First-principles data

r2SCAN meta-GGA gives a missing oxygen atom near the interface of o-Hf₀.₅Zr₀.₅O₂(100) on a-SiO₂ (depth 5.7 Å into o-Hf₀.₅Zr₀.₅O₂ measured from interface 2, 2 Hf + 1 Zr coordination) (remark: one site in one model; a metastable level in HSE06; a nearby site is lower; a lower state of another sort isn't counted; the same calculation in HSE06 missed its lab check) an ε(+1/0) above the valence band of orthorhombic-phase Hf₀.₅Zr₀.₅O₂ of 3.25 eV.